Calculated properties

regular Si-Si bond near the SiO2/Si(001) interface (model 3), 1.6 Å into the Si from interface 1, total charge 0, reaction: Si-Si + H2S → Si-SH + H-Si; r2SCAN+rVV10 (remark: one path at one site in one model; an end point may not be fully relaxed; more than one step, with one saddle converged; not checked against measurements); relative energy of the transition state (zero: separated neutral site and H2S gas molecule) 2.46 eV